Crystal, System, Method, Remark, "Most negative segregation energy among the sites, from the most stable site in bulk Mo (negative = attractive) [eV]"
"Mg dopant at a symmetric tilt grain boundary in bcc Mo (Σ17, boundary plane (530), rotation axis [001])", 1.15 solute atoms/nm², DFT (PBEsol), the same calculation in r2SCAN missed its lab check, -0.29